Computed values

Task: estimate the AM05 result for RhReZr₂ (space group P4/mmm) (lattice fixed to that of Zr₂FeRh).
Answer: average DOS within approximately ±0.2 eV of the Fermi level 0.274 states/eV per atom

Q: What does BEEF-vdW give for NaBaTa2O6 (space group P4/mmm)?
A: The average DOS within approximately ±0.2 eV of the Fermi level is 0.183 states/eV per atom.

Q: What does r²SCAN give for Mo2BSi (space group P63/mmc) (on the lattice of Mo2BGe)?
A: The average DOS within approximately ±0.2 eV of the Fermi level is 0.491 states/eV per atom.

Task: estimate the TM result for ordered Hf₀.₅Zr₀.₅Mn₂ (space group F4̄3m) (uniaxial strain ε = +0.5% along [110]).
Answer: average DOS within approximately ±0.2 eV of the Fermi level 0.916 states/eV per atom, degree of spin polarisation around EF 40.54 % and maximum spin magnetic moment on a single atom 1.024 μB

Q: What does LDA (VWN) give for NiPdBaSi (space group R3m)?
A: The average DOS within approximately ±0.2 eV of the Fermi level is 0.664 states/eV per atom and the mean magnitude of the group velocity on the Fermi surface is 4.947 10⁵ m/s.

Task: estimate the PBEsol+U result for CaCo2Ge2 (space group I4/mmm).
Answer: average DOS within approximately ±0.2 eV of the Fermi level 0.455 states/eV per atom

Task: estimate the AM05+SOC result for GaNi₂Hf₃ (space group P4/mmm).
Answer: average DOS within approximately ±0.2 eV of the Fermi level 0.793 states/eV per atom

Task: estimate the HSE result for CaCuO2 (space group P4/mmm) (-0.8% biaxial strain in the (110) plane).
Answer: average DOS within approximately ±0.2 eV of the Fermi level 0.138 states/eV per atom

Q: What does optB86b-vdW give for Sr2Fe2OS2Cl2 (space group I4/mmm) (+2% uniaxial strain along [001])?
A: The average DOS within approximately ±0.2 eV of the Fermi level is 0.392 states/eV per atom, the degree of spin polarisation around EF is -79.83 % and the maximum spin magnetic moment on a single atom is 3.465 μB.

Task: estimate the TM result for Al₃Ru₄Zr (space group P4/mmm).
Answer: average DOS within approximately ±0.2 eV of the Fermi level 0.735 states/eV per atom

Q: What does r²SCAN+D3(BJ)-ATM give for PtMgSrGe₂ (space group I4̄m2) (biaxial ε∥ = +0.75%, (001) plane)?
A: The average DOS within approximately ±0.2 eV of the Fermi level is 0.317 states/eV per atom, the E_strain is 1.060 meV atom⁻¹ and the mean in-plane stress σ∥ (positive = tensile) is 1.023 GPa.

Task: estimate the HSE result for AlRhRuNb (space group I4̄m2).
Answer: average DOS within approximately ±0.2 eV of the Fermi level 0.250 states/eV per atom, mean magnitude of the group velocity on the Fermi surface 6.954 10⁵ m/s, shear modulus (VRH average) 111.3 GPa, Young's modulus (Voigt–Reuss–Hill average) 289.9 GPa, elastic constant C11 354.2 GPa and elastic constant C12 192.3 GPa

Task: estimate the HSE result for ordered Ga₀.₇₅Al₀.₂₅P₀.₅Sb₀.₅ (space group P3m1).
Answer: average DOS within approximately ±0.2 eV of the Fermi level 0.018 states/eV per atom, shear modulus (VRH average) 40.55 GPa, Young's modulus (Voigt–Reuss–Hill average) 100.9 GPa, elastic constant C11 121.2 GPa, elastic constant C12 39.32 GPa and elastic constant C13 29.18 GPa

Task: estimate the GGA-PBEsol result for GaMn₃Hf₂ (space group R3̄m) (biaxial ε∥ = -0.5%, (0001) plane).
Answer: average DOS within approximately ±0.2 eV of the Fermi level 0.940 states/eV per atom, E_strain 0.797 meV atom⁻¹ and mean in-plane stress σ∥ (positive = tensile) -1.939 GPa

Task: estimate the GFN1-xTB (tight binding) result for Si₂CGe (space group P3m1) (biaxial ε∥ = +1.6%, (0001) plane).
Answer: average DOS within approximately ±0.2 eV of the Fermi level 0.057 states/eV per atom, E_strain 5.581 meV atom⁻¹ and mean in-plane stress σ∥ (positive = tensile) 3.346 GPa

Q: What does TM give for α-titanium (space group P6₃/mmc) (+1.5% [112̄0]/[11̄00] shear strain)?
A: The average DOS within approximately ±0.2 eV of the Fermi level is 1.039 states/eV per atom, the mean magnitude of the group velocity on the Fermi surface is 2.856 10⁵ m/s, the E_strain is 0.905 meV atom⁻¹ and the shear stress τ is 0.789 GPa.

Q: What does r²SCAN give for ScRuGa5 (space group P4/mmm)?
A: The average DOS within approximately ±0.2 eV of the Fermi level is 0.334 states/eV per atom.

Q: What does revTPSS give for AlCu₄Hf (space group F4̄3m)?
A: The average DOS within approximately ±0.2 eV of the Fermi level is 0.468 states/eV per atom.

Q: What does HSE12 give for LuZr2N3 (space group I4/mmm)?
A: The average DOS within approximately ±0.2 eV of the Fermi level is 0.182 states/eV per atom.

Q: What does GGA-PBEsol give for Ga₃AgBa (space group I4mm)?
A: The average DOS within approximately ±0.2 eV of the Fermi level is 0.421 states/eV per atom, the shear modulus (VRH average) is 27.99 GPa, the Young's modulus (Voigt–Reuss–Hill average) is 72.16 GPa, the elastic constant C11 is 91.28 GPa, the elastic constant C12 is 25.80 GPa and the elastic constant C13 is 49.14 GPa.

Q: What does HSE give for CdV2Te4 (space group C2/m)?
A: The average DOS within approximately ±0.2 eV of the Fermi level is 0.086 states/eV per atom, the degree of spin polarisation around EF is 17.00 % and the maximum spin magnetic moment on a single atom is 2.270 μB.

Task: estimate the r²SCAN result for CdNa₂SbH (space group P4/mmm).
Answer: average DOS within approximately ±0.2 eV of the Fermi level 0.141 states/eV per atom

Task: estimate the LDA result for ScAgCuCd (space group F-43m) (on the lattice of ScAgCuIn).
Answer: average DOS within approximately ±0.2 eV of the Fermi level 0.647 states/eV per atom and mean magnitude of the group velocity on the Fermi surface 4.989 10⁵ m/s

Q: What does r²SCAN give for W3Mo (space group Immm)?
A: The average DOS within approximately ±0.2 eV of the Fermi level is 0.440 states/eV per atom, the mean magnitude of the group velocity on the Fermi surface is 7.604 10⁵ m/s, the Drude ħω_p (rms average over x, y and z) is 7.451 eV and the ρ0λ averaged over transport directions is 8.445 10⁻¹⁶ Ω m².